First-principles data

molybdenite (MoS2) (P63/mmc), C_{S}, 2H polytype, at the measured lattice, charge -2, atom: S with 3 Mo at 2.42 Å and 1 C at 2.76 Å, 2.8 Å from the defect by HSE06 ΔSCF on r2SCAN geometries (remark: such values missed their lab check, which had only other elements) => S 2p core-level shift (CLS) referenced to the ideal bulk crystal -1.19 eV
alpha-quartz O2Si, H_{i}–S_{O} center, charge +1, atom: S with 1 H at 1.37 Å, 2 Si at 2.17 to 2.19 Å and 1 O at 2.80 Å, part of the defect by PBEsol ΔSCF on r2SCAN geometries (remark: such values missed their lab check, which had only other elements) => ΔEB(S 2p) relative to S_O (q = 0) 2.86 eV
diamond cubic Si (Fd-3m), N on Si's site next to S on Si's site, charge +1, atom: S with 3 Si at 2.31 Å, part of the defect by r2SCAN ΔSCF (remark: such values missed their lab check, which had only other elements; one k-point can split like atoms by about 0.3 eV; less sure, as charge may have moved towards the hole) => ΔEB(S 2p) relative to S_Si (q = 0) 0.51 eV, final-state contribution to the S 2p core-level shift relative to S on the Si site in charge state 0 0.42 eV
wurtzite GaN (P63mc), F_{i}–S_{N} center, charge 0, atom: S with 4 Ga at 2.17 to 2.33 Å and 1 F at 2.34 Å, part of the defect by PBEsol ΔSCF on r2SCAN geometries (remark: such values missed their lab check, which had only other elements) => ΔEB(S 2p) relative to S_N (q = +1) -0.67 eV